We ran PW91 on tetragonal MoGaAs (100) (I4mm) (8.2 Å film) (remark: doubtful: it includes the strain energy of another functional's geometry) and found that its γ_surf is 1.69 J/m². When rhombohedral ordered Sc0.5In0.5N (10-10) (R-3m) (3.7 Å film) is calculated with PET-OMAD-S (machine-learned potential), the γ_surf is 1.72 J/m². We ran PBE on cubic nickel disilicide (110) (Fm-3m) (3.8 Å film) and found that its γ_surf is 1.20 J/m². We ran PW91 on hexagonal Ir2GaPb (11-20) (P-6m2) (7.9 Å film) (remark: doubtful: it includes the strain energy of another functional's geometry) and found that its γ_surf is 1.19 J/m². We ran PET-OMat-S (machine-learned potential) on hexagonal YSc (11-20) (P-6m2) (6.9 Å film) and found that its γ_surf is 0.98 J/m². When orthorhombic indium monobromide (010) (Cmcm) (18.1 Å film) is calculated with r2SCAN (remark: doubtful: it includes the strain energy of another functional's geometry), the γ_surf is 0.09 J/m². We ran r2SCAN on the (111) surface of K (Im-3m) (12.0 Å film) (remark: doubtful: it includes the strain energy of another functional's geometry) and found that its γ_surf is 0.14 J/m². In the lab, K (Im-3m) shows a mean surface energy of 0.12 J/m². We ran EAM (force field) on orthorhombic TiW (010) (Cmmm) (6.8 Å film) and found that its γ_surf is 1.93 J/m². We ran PET-MAD-S 1.6 (machine-learned potential) on marcasite-type ruthenium diarsenide (100) (Pnnm) (5.4 Å film) and found that its γ_surf is 2.08 J/m². We ran r2SCAN on tetragonal silver(I) perrhenate (001) (I4_1/a) (14.5 Å film) and found that its γ_surf is 0.29 J/m². When trigonal InAl2P3 (11-20) (P3m1) (7.9 Å film) is calculated with PBE+D3 (remark: doubtful: it includes the strain energy of another functional's geometry), the γ_surf is 0.92 J/m². We ran MACE-MPA-0 (machine-learned potential) on B4 zinc(II) oxide (10-10) (11.4 Å film) and found that its γ_surf is 0.89 J/m². We ran MACE-MPA-0 (machine-learned potential) on monoclinic Li2TaNbN4 (010) (C2/m) (6.1 Å film) and found that its γ_surf is 1.46 J/m². We ran rev-vdW-DF2 on rhombohedral ordered Hf0.5Zr0.5Se2 (11-20) (R-3m) (9.9 Å film) (remark: doubtful: it includes the strain energy of another functional's geometry) and found that its γ_surf is -0.01 J/m². When orthorhombic VW2CN2 (010) (Amm2) (4.3 Å film) is calculated with r²SCAN+rVV10 (remark: doubtful: it includes the strain energy of another functional's geometry), the γ_surf is 3.44 J/m². We ran MACE-MPA-0 (machine-learned potential) on monoclinic Ga3Al2P4As (010) (Cm) (5.8 Å film) and found that its γ_surf is 0.74 J/m².